crystal; space group; theory; result
Sn₃CaS₄; Pm; r²SCAN+rVV10; "shallow-acceptor binding energy (hydrogenic effective-mass model) 2.0 meV; effective Bohr radius of a hydrogenic acceptor 86.6 angstrom; hydrogenic donor binding energy 2.0 meV; effective Bohr radius of a hydrogenic donor 86.5 angstrom; effective static dielectric constant seen by a point charge 41.6"
CdCa₂Se₃; C2/c; r²SCAN+rVV10; "shallow-acceptor binding energy (hydrogenic effective-mass model) 57.0 meV; effective Bohr radius of a hydrogenic acceptor 7.1 angstrom; hydrogenic donor binding energy 11.0 meV; effective Bohr radius of a hydrogenic donor 35.4 angstrom; effective static dielectric constant seen by a point charge 18.3"
La2ZnTiO6; P21/c; r2SCAN; "shallow-acceptor binding energy (hydrogenic effective-mass model) 16.3 meV; effective Bohr radius of a hydrogenic acceptor 11.3 angstrom; effective static dielectric constant seen by a point charge 38.4"
chalcopyrite ZnSiP2; I-42d; r2SCAN; "shallow-acceptor binding energy (hydrogenic effective-mass model) 39.9 meV; hydrogenic donor binding energy 45.3 meV; effective Bohr radius of a hydrogenic donor 13.8 angstrom; effective static dielectric constant seen by a point charge 11.2"